Compound; Space group; Method; Result
SrTeWO6; P3; r2SCAN meta-GGA; "mass per unit volume 6.033 g/cm3; lattice constant a 5.599 Å; c 5.019 Å; mean distance between the strontium site and the 6 closest atoms 2.577 Å"
CuS2Se2W; P-3m1, no. 164; r²SCAN+rVV10; "mass per unit volume 7.038 g/cm3; average distance from each atom to its closest neighbor 2.436 Å; lattice constant a 3.352 Å; c 11.38 Å; mean distance between the copper site and the 6 closest atoms 2.320 Å"
ZnSc2GeO6; P4/mmm; r2SCAN meta-GGA; "mass per unit volume 5.100 g/cm3; average distance from each atom to its closest neighbor 1.970 Å; lattice constant a 3.729 Å; c 7.585 Å; mean distance between the scandium site and the 12 closest atoms 2.663 Å"
BaBi2Sc2S7 (barium bismuth scandium sulfide); R32, no. 155; HSE06 hybrid DFT; "mass per unit volume 3.300 g/cm3; average distance from each atom to its closest neighbor 2.503 Å; lattice constant a 6.888 Å; c 31.95 Å; mean distance between the sulfur site and the 2 closest atoms 2.467 Å"
Y-Cu-Au compound Y3Cu2Au; P4/mmm, no. 123; GGA-PBEsol; "mass per unit volume 7.826 g/cm3; average distance from each atom to its closest neighbor 2.994 Å; lattice constant a 3.473 Å; c 10.39 Å; mean distance between the copper site and the 8 closest atoms 2.985 Å"
Ti6AlGa2N3 (titanium aluminum gallium nitride); C2/c, no. 15; r2SCAN meta-GGA; "mass per unit volume 5.276 g/cm3; average distance from each atom to its closest neighbor 2.256 Å; lattice constant a 5.168 Å; b-axis length 8.954 Å; c 13.60 Å; cell angle beta (conventional cell) 97.25 degrees"
Ag-Pd compound Ag5Pd3; Amm2, no. 38; r2SCAN meta-GGA; "mass per unit volume 10.91 g/cm3; average distance from each atom to its closest neighbor 2.810 Å; lattice constant a 2.842 Å; b-axis length 5.685 Å; c 16.18 Å; mean distance between the Pd site and its first-shell neighbors 2.822 Å"
FeI3 (iron triiodide); P-31m, no. 162; r²SCAN+rVV10; "mass per unit volume 5.167 g/cm3; average distance from each atom to its closest neighbor 2.766 Å; lattice constant a 6.937 Å; c 6.734 Å; mean distance between the iron site and the 6 closest atoms 2.766 Å"